Simulation summary

Compound; Symmetry; Theory; Elastic stiffness coefficient c44 [GPa]; ν_VRH; Polycrystalline P-wave velocity [km s⁻¹]; Transverse elastic wave velocity in the polycrystal [km s⁻¹]; ΘD (elastic) [K]
rhombohedral IrSm6O12; R-3, rhombohedral; SevenNet-0 (machine-learned potential); 51.57; 0.316; 4.996; 2.589; 351.2